At the r2SCAN+D3(BJ) level, a 2D slab of SbSe2 (No. 164) (1 layer) shows a density of states within about 0.2 eV of the Fermi level of 0.652 states/eV per atom.

According to HSE06, MnAlSi (P4/nmm) has a density of states within about 0.2 eV of the Fermi level of 0.296 states/eV per atom, a spin polarisation near the Fermi level of 26.61 % and a largest spin moment on one atom of 2.818 μB.

At the r2SCAN+SOC level, InAuCuBi (No. 156) shows a density of states within about 0.2 eV of the Fermi level of 0.336 states/eV per atom and a mean Fermi velocity of 8.939 10⁵ m/s.

According to HSE06, Ta5Rh (No. 123) has a density of states within about 0.2 eV of the Fermi level of 0.638 states/eV per atom.